DFT results

Crystal & Space group & Case & Method & Remark & Result \\
\hline
Au$_3$Al$_2$(100) surface & Pnma & film thickness 6.0 Å & HSEsol & - & electronic density of states near the Fermi level (within about 0.2 eV) 0.340 states/eV per atom \\
Fe4PdNi5 & Pmmm & (110) surface, 6.1 Å film & LDA & - & E$_{vac}$ − E$_F$ 5.0 eV \\
CoNi7 & Fm-3m & - & PBEsol+DMFT & - & largest lasting magnetic moment of any d shell in the paramagnetic regime 1.342 Bohr magnetons; highest instantaneous on-site magnetic moment of the d electrons 1.778 Bohr magnetons; mass enhancement factor 2.507 \\
AgSb3 & R-3m & (11-20) surface, 12.6 Å film & PET-OMAD-S (machine-learned potential) & doubtful: the cell's symmetry or starting geometry may have kept it from a lower structure & surface energy γ 0.5 J m⁻² \\
δ′-niobium nitride & - & F$_{N}$, 5.56% F doping & PBEsol+DMFT & - & largest lasting magnetic moment of any d shell in the paramagnetic regime 0.089 Bohr magnetons; highest instantaneous on-site magnetic moment of the d electrons 1.573 Bohr magnetons \\
mitrofanovite Pt$_3$Te$_4$ & - & N$_{Te}$ (site 2 of 2), sublattice concentration 1/16 & optB88-vdW & - & substitutional energy 3.1 eV \\
Rb2UO4 & I4/mmm & neutral Rb vacancy, 35-atom cell & PBEsol & - & average outward displacement of the defect's nearest neighbors 0.080 Å; maximum host-atom displacement 0.126 Å \\
Ba$_3$InSe$_4$Cl & I4/mcm & Sn$_{In}$, sublattice concentration 1/4 & r2SCAN & - & net spin magnetic moment per cell 1 Bohr magnetons; largest atomic spin magnetic moment 0.189 Bohr magnetons \\
Pb4SSeTe2 & C2/m & (010) surface, 8.8 Å film & HSE06 & - & calculated direct gap E$_g$,dir 1.703 eV \\
Ti$_3$NbMn$_4$ & Pmmm & Ta$_{Ti}$ (14-fold site), sublattice concentration 1/12 & optB88-vdW & doubtful: it includes the strain energy of another functional's geometry & substitutional energy -0.1 eV \\
Sc$_2$Au$_4$ZnGa(11$\bar{2}$0) surface & R$\bar{3}$m & film thickness 4.6 Å & HISS & - & E$_{vac}$ − E$_F$ 4.2 eV \\
GeI2 & R-3m & sheet, 3 layers & r2SCAN & - & electron band mass 0.23 m_0 \\
NiSn$_6$Bi(110) surface & C2/m & film thickness 17.1 Å & SG4 & - & electronic density of states near the Fermi level (within about 0.2 eV) 0.462 states/eV per atom \\
FeCo$_4$Al$_3$ & P4/mmm & - & PBEsol & - & frequency of the lowest Γ-point optical mode (negative values denote imaginary frequencies) 126.0 1/cm \\
Ni$_2$AsPO$_8$ & Imm2 & - & SCAN0 & - & magnetization M 0.2 μ_B/atom \\
gamma-gadolinium trihydride & - & neutral Li$_{i}$, 24-atom host supercell & HSE06 & doubtful & spin polarisation in the vicinity of the Fermi level 20.15 % \\